Mg4AgIn5, (110) thin film, approximately 9 Å thick, with Ga on the outermost In sites; r2SCAN; near-Fermi-level density of states (DOS, window half-width ≈ 0.2 eV): 0.448 states/eV per atom
monoclinic Ti2CoIrRh2 [P2/c, no. 13]; HSE06 (remark: doubtful: it includes the strain energy of another functional's geometry); enthalpy of formation: -0.60 eV atom⁻¹
tetragonal hafnium diantimonide [I4/mcm, no. 140]; r2SCAN; unit cell dimension a: 6.812 Å; cell parameter along the c axis: 6.179 Å; mass density: 9.777 g/cm³; average nearest-neighbor distance ⟨d_NN⟩: 2.904 Å; shortest interatomic distance: 2.843 Å
tetragonal MoFe4 [I4/m, no. 87], (101) surface, 7.9-Å-thick slab; optPBE-vdW (remark: doubtful); near-Fermi-level density of states (DOS, window half-width ≈ 0.2 eV): 0.975 states/eV per atom; spin polarisation near the Fermi level: -14.60 %; maximum spin magnetic moment on a single atom: 2.560 μ_B
monoclinic Ge3As2Sb [C2/m, no. 12]; HSE06+D3; mass density: 5.340 g/cm³; average nearest-neighbor distance ⟨d_NN⟩: 2.480 Å; unit cell dimension a: 16.32 Å; b: 3.887 Å; cell parameter along the c axis: 9.850 Å; lattice parameter β (conventional cell): 102.9 degrees
Sn2Pb2HgSe5 [Cm]; HSE06 (remark: doubtful: the cells may differ in a second way, such as a distortion that only some of them made, so their differences needn't come from the stated change); calculated E_gap: 0.49 eV
monoclinic Cs2Cd2SPo2 [C2/m, no. 12], (010) surface, 11.8-Å-thick slab; HSE06; calculated E_gap: 2.09 eV
Ni2AuIn2 [P4/mbm], (100) surface, 3.4 Å film; vdW-DF3-opt2 (remark: doubtful: it includes the strain energy of another functional's geometry); surface energy per unit area: 1.43 J m⁻²
Ta3Ir [Pm-3n], Hf substituting for Ta, 1 in 24; HSE06; near-Fermi-level density of states (DOS, window half-width ≈ 0.4 eV): 0.315 states/eV per atom
monoclinic HfV2O6 [C2/m, no. 12], iron incorporated on the vanadium sublattice (Fe(V)), sublattice concentration 1/6; PBEsol (remark: doubtful: the moment doesn't fit the electron count, so bands are partly filled on this k-mesh); net spin magnetisation per cell: 8.454 μ_B; maximum spin magnetic moment on a single atom: 3.460 μ_B
tetragonal ordered Sr0.75Ca0.25Ag [P4/mmm, no. 123]; r2SCAN; near-Fermi-level density of states (DOS, window half-width ≈ 0.4 eV): 0.679 states/eV per atom
monoclinic ZrSn2S4Se2 [C2/m, no. 12], nanosheet, 1-layer; r²SCAN+rVV10; valence band maximum below the vacuum level: 6.62 eV
monoclinic Ca2OsInO6 [P21/c, no. 14]; TASK (remark: not the ground state); maximum spin magnetic moment on a single atom: 2.302 μ_B
SnGe12Si3 [Pm], P substituting for Ge (site 9 of 12), 1 in 24; r2SCAN; substitution energy: 0.52 eV
tetragonal MgRh2PtB [P4/mmm, no. 123]; LDA; near-Fermi-level density of states (DOS, window half-width ≈ 0.4 eV): 0.671 states/eV per atom
orthorhombic ordered In0.6Ga0.4P [Imm2, no. 44], neutral gallium-on-phosphorus antisite defect (Ga(P)) (site 1 of 3), 30-atom host supercell, chemical potentials taken from the elemental phases; PBEsol; E_form: 2.26 eV